According to PBE, Ag$_3$BiIn$_2$O$_6$ (space group #12) has a longitudinal speed of sound in a polycrystal of 4.344 km/s, a transverse speed of sound in a polycrystal of 1.941 km/s and an elastic Debye temperature of 256.4 K.
According to SevenNet-0 (machine-learned potential), ordered InP$_{0.5}$Sb$_{0.5}$ (space group #160) (remark: without LO-TO splitting) has a top optical phonon of 279 cm-1.
According to PBEsol, a neutral Sr vacancy (site 1 of 3) in CdO$_6$Sr$_5$ (space group #47) (24-atom supercell) has a net spin moment of the cell of 2.001 μB and a largest spin moment on one atom of 0.242 μB.
According to AM05, Cu substituting for Zn in ScZnAlO4 (space group R3m) (under -3% of biaxial strain in the (0001) plane (on the ordered crystal's own axes), 1 in 4) has a net spin moment of the cell of 1 μB and a largest spin moment on one atom of 0.553 μB.
At the PBEsol level, a neutral Fe vacancy in marcasite FeS2 (space group Pnnm) (48-atom cell) shows a calculated widest gap near the Fermi level of 0.550 eV and a calculated gap between filled and empty levels of 0.000 eV.
At the PET-OMat-S (machine-learned potential) level, a Sb atom occupying an As lattice site (site 4 of 6) in Al$_3$As$_6$Ga$_2$In (space group #1) (on 1 of 12 sublattice sites) shows a substitution energy of 0.6 eV.
According to r2SCAN, Ba$_2$CaNb$_4$O$_{12}$Sr (space group #139) has a density of states within about 0.4 eV of the Fermi level of 0.247 states/eV per atom and an energy of mixing from BaSrNb2O6 and BaCaNb2O6 in the P4/mmm structure of 0.583 meV/atom.
At the PBEsol level, a (110) slab of FeMnV$_2$ (space group #123) (film thickness 6.0 Å) shows a surface energy of 3.1 J/m2.